First-principles data

- Ta(NMe2)5 adsorbed on bare monoclinic HfO2(001), coverage 0.95 per nm², reacted: split into TaC8H24N4 (on Hf and O) and C2H6N (on Hf), 1 Ta-N bond opened: RPBE-D3//r²SCAN+rVV10 (remark: not checked against measurements; the clean slab may have lower forms; other products may be lower) reactive adsorption energy relative to the gas-phase molecule (negative = exothermic) -2.33 eV